Computed values

[rev-vdW-DF2] CH₃CH₂OH* → CH₃CH₂O* + H* on Ru(0001) precovered with 1.3 dmbd nm⁻², 1.59 nm² cell, dmbd: 2,3-dimethylbutadiene (remark: this method missed its lab check on clean surfaces' barriers; any barrier to entering the layer is left out): E_TS − E(gas-phase reactant) = -0.06 eV
[optB88-vdW//rev-vdW-DF2] O loss from WOCl₄* to give WCl₄* and O* on the Si-terminated (112) facet of tetragonal-phase WSi₂ already carrying 5.6 I adatoms per nm², surface cell area 1.24 nm² (remark: the same calculation in rev-vdW-DF2 missed its lab check on clean surfaces' barriers; the layer has a lower arrangement that the search missed; the barrier may be too high, as the path starts above the reactants' lowest state; the surface itself rearranges; the layer rearranges into a higher form than its reference, and a lower one may exist; may include a further rebuilding of the surface): E_TS − E(gas-phase reactant) = 0.28 eV
[RPBE//rev-vdW-DF2] reaction Sc(N(CH3)2)3* → Sc(N(CH3)2)2* + N(CH3)2* on Al/Sc-terminated Al3Sc(111) precovered with 10.3 H per nm², surface cell area 2.03 nm²: E_TS − E(gas-phase reactant) = 0.88 eV, coverage-induced shift of the transition-state energy from its clean-surface value, both relative to the gas phase = 1.14 eV
[RPBE//rev-vdW-DF2] reaction Rh(EtCp)(chd)* → Rh(EtCp)* + chd* on Rh(111) precovered with 10.2 H per nm², 1.57 nm² cell, chd: 1,3-cyclohexadiene (remark: DFT didn't follow the whole path): E_TS − E(gas-phase reactant) = 4.15 eV
[RPBE//rev-vdW-DF2] the reaction MoBr4* → MoBr3* + Br* on Si-terminated tetragonal MoSi2(112) precovered with 8.1 Cl per nm², 1.24 nm² cell (remark: the layer has a lower arrangement that the search missed; the saddle has no imaginary mode on a rigid slab; the surface itself rearranges; the layer rearranges into a higher form than its reference, and a lower one may exist; may include a further rebuilding of the surface): E_TS − E(gas-phase reactant) = 3.74 eV
[RPBE//rev-vdW-DF2] elementary step SiH₂Cl₂* → SiHCl₂* + H* on the Pt-precovered (17.7 per nm²) Si-terminated PtSi(011) surface, axes b < a < c, surface cell area 1.58 nm²: E_TS − E(gas-phase reactant) = 0.33 eV
[RPBE//rev-vdW-DF2] IrCl₃(a) → IrCl₂(a) + Cl(a) on the Ir(111) surface with a preadsorbed zinc density of 15.5 atoms/nm², surface cell area 1.03 nm²: E_TS − E(gas-phase reactant) = -1.95 eV, coverage-induced shift of the transition-state energy from its clean-surface value, both relative to the gas phase = 0.68 eV
[optB88-vdW//rev-vdW-DF2] reaction Si3H8* → SiH3SiH2* + SiH3* on Ni-terminated δ-Ni2Si(100) (axes b < a < c) precovered with 5.7 Cl per nm², surface cell area 1.05 nm² (remark: the same calculation in rev-vdW-DF2 missed its lab check on clean surfaces' barriers; only an estimate, as no saddle converged): E_TS − E(gas-phase reactant) = -0.59 eV
[rev-vdW-DF2] the reaction Co(iPr-dad)2* → Co(iPr-dad)* + iPr-dad* on Si-terminated CoSi2(111) precovered with 6.1 H per nm², 1.49 nm² cell, iPr-dad: 1,4-diisopropyl-1,4-diazabutadiene (remark: this method missed its lab check on clean surfaces' barriers; a structure isn't fully relaxed; any barrier to entering the layer is left out): E_TS − E(gas-phase reactant) = -0.16 eV
[r2SCAN+rVV10//rev-vdW-DF2] MoF₅(a) → MoF₄(a) + F(a) on the Mo(110) surface with a preadsorbed silicon density of 10.7 atoms/nm², surface cell area 1.12 nm² (remark: the same calculation in rev-vdW-DF2 missed its lab check on clean surfaces' barriers): E_TS − E(gas-phase reactant) = -3.11 eV, coverage-induced shift of the transition-state energy from its clean-surface value, both relative to the gas phase = 1.33 eV
[rev-vdW-DF2] scission of surface-bound SiH₃CH₃ into surface-bound CH₃ and SiH₃ on Pt(111) (remark: this method missed its lab check; it probably has a faster way to split; only an estimate, as no saddle converged; a reactant or product has no intact minimum): E_TS − E(gas-phase reactant) = -0.19 eV
[RPBE//rev-vdW-DF2] reaction Ni(CH2CHCH2)(Cp)* → Ni(CH2CHCH)(Cp)* + H* on Al/Ni-terminated NiAl(110) precovered with 2.1 CH3CH(CH2)CH3 per nm², surface cell area 0.94 nm²: E_TS − E(gas-phase reactant) = 2.16 eV, coverage-induced shift of the transition-state energy from its clean-surface value, both relative to the gas phase = 0.59 eV